[ωB97X-D3(BJ)] transition state of the gas-phase ligand exchange Rh(hfac)(CO)2 + SiH2I2 → RhI(CO)2 + SiH2IOC(CF3)(CHC(CF3)(O)), singlet path; hfac: hexafluoroacetylacetonate: breaking Rh–O bond length = 2.11 Å, Rh-O Mayer bond order (breaking bond) = 0.20, breaking Si–I bond length = 2.72 Å, Si-I Mayer bond order (breaking bond) = 0.66, d(Rh–I) of the forming bond = 2.65 Å, MBO(Rh···I) for the bond being formed = 0.62